Simulation summary

Zr5Ge3Te (100) surface (Cmcm) by r²SCAN → surface energy 1.42 J/m2
AlSi2B4O5N4(OH) (P1) by r²SCAN → energy of formation -2.17 eV/atom
TiMnAl (Imma) by r²SCAN, from the Fermi surface → mean plasma frequency 3.80 eV
Re3RuC2 (Pmn21) by r²SCAN → density 16.61 g/cm³, energy above competing phases 88 meV/atom, cohesive energy 7.35 eV/atom, states at Fermi level 0.30 per eV per atom
Cu3Be2B3Te8 (Pc) by r²SCAN+rVV10 → net moment 0.00 μB/atom
CoAl3O6 (Ia-3) by r²SCAN → density 4.47 g/cm³, cohesive energy 6.02 eV/atom
SiC (Pbam), (041) surface by r²SCAN → surface energy 2.66 J/m2; vs observed: SiC (phase not stated): mean surface energy = 2.8 J/m² (ceramic)
Au5Zn (C2/m), pair: Au Zn by a learned potential, in random cells that it relaxed and DFT didn't → ordering energy by a learned potential, in cells that it relaxed and DFT didn't 2 meV per atom
Cu4Zn2InO8 (I4/mmm) by r²SCAN → largest atomic moment 0.40 μB, magnetisation 0.00 T, size of the spin polarisation at Fermi level 0.00 %, lead of parallel spins over the best other order -29 meV per magnetic atom
c-zirconium(IV) nitride (I-43d), neutral vacant N site by r²SCAN → change of the net moment by a vacancy 0.00 μB
TaS2Cl2 (C2/m), H interstitial by the study of a defect in HSE06 (with r²SCAN+rVV10's lattice and size correction) → defect's donor level by HSE06, below the conduction-band bottom 2.19 eV, defect's acceptor level by HSE06, above the valence-band top 0.92 eV, defect's deepest level by HSE06, from the nearer band edge 0.92 eV, formation energy of interstitial H⁺ at the valence-band top, from H2 gas, by HSE06 1.57 eV
Zn2Ti3O8 (0001) surface (P63mc) by r²SCAN (remark: may be polar) → surface energy 0.89 J/m2
Ni2ZrSb (Fm-3m) by r²SCAN → energy of formation -0.42 eV/atom
Nb5Re2Os (110) surface (I4/mmm) by r²SCAN → surface energy 2.89 J/m2
NaSbSe2 (C2/c) by r²SCAN+rVV10 → net moment 0.00 μB/atom
CdAl2SiP4 (I-4) by r²SCAN+rVV10 → density 3.20 g/cm³, energy above competing phases 34 meV/atom, cohesive energy 3.96 eV/atom